Simulation summary

Formula & Space group & Case & Functional & Remark & Result \\
\hline
Mo$_{2}$CSi & P6$_{3}$/mmc, no. 194 & - & PET-OMAD-S (machine-learned potential) & without LO-TO splitting & highest-frequency Γ mode without LO–TO splitting 610 1/cm \\
TaMo$_{5}$ & Cmmm, no. 65 & - & optPBE-vdW & - & calculated VBM–CBM gap 0.00 eV \\
Ba2La4SO7 & R3m & +3% biaxial strain in the (0001) plane & DFT-HSE06 & - & calculated VBM–CBM gap 4.62 eV \\
GaIn$_{6}$Sb$_{2}$As$_{5}$ & R3m, no. 160 & - & PET-OMat-S (machine-learned potential) & - & lowest q = 0 optical phonon frequency ν$_{opt}$ (minus sign if imaginary) 21.21 1/cm \\
monoclinic NiP$_{2}$ & C2/c, no. 15 & biaxially strained by -1.5% in the (010) plane & DFT-r2SCAN & without LO-TO splitting & highest-frequency Γ mode without LO–TO splitting 483 1/cm \\
Al$_{3}$GaTe$_{2}$SeS & Cm, no. 8 & - & optB86b-vdW & - & direction-averaged hole mass m$_{h}$ (harmonic mean) 0.577 m_0 \\
ordered Mg$_{0.25}$Zn$_{0.75}$Te & R3m, no. 160 & - & DFT-HSE06 & - & mean atomic volume 30.2 Å³/atom \\
Ba$_{2}$ZrSnO$_{6}$ & P4/mmm, no. 123 & - & DFT-PBEsol & - & mean atomic volume 14.3 Å³/atom \\